crystal & space group & theory & remark & total magnetic moment per atom [μB/atom] \\
\hline
Au₂BaGeS₄ & #23 & r²SCAN & - & 0.00 \\
Mg₃GeTe & #156 & r2SCAN+rVV10 & - & 0.00 \\
Ta₅S₈ & #194 & r²SCAN & - & 0.09 \\
Rb₃Ba₂ReO₁₂As₂ & #142 & r2SCAN0 & - & 0.00 \\
FeMnNS & #33 & r²SCAN & - & 0.00 \\
SrAlGeO₆B & #148 & r²SCAN & - & 0.00 \\
CdNiPtO4 & P4122 & r2SCAN+U & - & 0.00 \\
Ti₂Al₂GeO₉ & #15 & r²SCAN & - & 0.00 \\
Mo₃Nb₂O₁₄ & #11 & r2SCAN+U & - & 0.00 \\
Ti₁₀SiO₂₂ & #5 & r2SCANh & - & 0.00 \\
TaAlMg₂O₆ & #146 & HSE06 & - & 0.00 \\
WSrBa₂O₆ & #148 & HSE06 & - & 0.00 \\
V₂Ti₄Bi₃K₃O₁₈ & #3 & r²SCAN & - & 0.00 \\
VRbCl₆ & #15 & r2SCAN+rVV10 & - & 0.00 \\
Sc₃Ge₂Se₃ & #139 & r²SCAN & - & 0.00 \\
Sc₂AsSe & #141 & r²SCAN & - & 0.00 \\
AlSc₂N & #194 & r²SCAN & - & 0.00 \\
PdNiCs₄SbP₃ & #38 & r²SCAN & - & 0.00 \\
MoNbLiS₄ & #10 & HSE06+D3 & - & 0.00 \\
NiIr2 & Pnma & HSE06 & the magnetic order is undecided & 0.58 \\
HgZnTe2 & I-42d & r²SCAN & - & 0.00 \\
NaLiAu4 & F-43m & r²SCAN & - & 0.00 \\
MnNi₂S₃ & #44 & r²SCAN & - & 0.17 \\
MgTa2O6 & P42/mnm & r2SCAN+rVV10 & - & 0.00 \\